TlK$_{2}$InCl$_{4}$ (P2/m, #10)
functional: HSE06
average distance from the Tl site to its 6 nearest neighbors: 3.255 Å

PtTlF6 (C2/m)
functional: r2SCAN+rVV10
average distance from the Tl site to its 6 nearest neighbors: 2.698 Å

Sr$_{2}$TlTaO$_{6}$ (C2/m, #12)
functional: PBEsol
average distance from the Tl site to its 6 nearest neighbors: 2.243 Å